Formula	Symmetry	System	Functional	Remark	Isotropic hf interaction constant a of ⁶⁹Ga [MHz]	Dipolar hyperfine coupling T(⁶⁹Ga) (A∥ = A_iso + 2T) [MHz]
β-Ga₂O₃	C2/m	potassium at the gallium position, charge +1, spin 3/2, on the Ga site with 4 O at a mean 1.84 Å, about C1 symmetry, nucleus: Ga with 6 O at 1.93 to 2.09 Å, 1.98 Å from the atom with the most spin	PBEsol on HSE06 geometries	a lower, rearranged state exists; the isotropic part lacks core polarization	-28.0	0.12
wurtzite GaN	P6₃mc	lithium at the gallium position adjacent to phosphorus at the nitrogen position, charge +1, spin 1/2, about C1 symmetry, nucleus: Ga with 4 N at 1.93 to 1.99 Å, 3.01 Å from the atom with the most spin	PBEsol on HSE06 geometries	this charge is never the stable one; rough, as it's sensitive to the k-mesh; the isotropic part lacks core polarization	26.1	1.97
α-Al₂O₃	-	gallium at the aluminum position adjacent to nitrogen at the oxygen position, charge 0, spin 1/2, about C1 symmetry, nucleus: Ga with 1 N at 1.89 Å and 5 O at 1.90 to 2.09 Å, part of the defect, 1.89 Å from the atom with the most spin	DD-PBE0 on HSE06 geometries	the isotropic part lacks core polarization	-88.3	4.24
monoclinic ZrO2	P21/c	C on O's site next to Ga on Zr's site, charge 0, spin 1/2, on the O site with 3 Zr at a mean 2.09 Å, about C1 symmetry, nucleus: Ga with 3 O at 1.86 to 1.99 Å and 1 C at 1.92 Å, part of the defect, 1.92 Å from the atom with the most spin	PBEsol on HSE06 geometries	this charge is never the stable one; the isotropic part lacks core polarization	-130	5.51
zinc-blende GaAs	F-43m	Ga on As's site next to Ga on As's site, charge 0, spin 1, about Cs symmetry, nucleus: Ga with 3 As at 2.44 to 2.45 Å and 1 Ga at 2.57 Å, 2.57 Å from the atom with the most spin, mean of 2 alike	HSE06 hybrid DFT	the ground state is unsure; the isotropic part lacks core polarization	163	34.7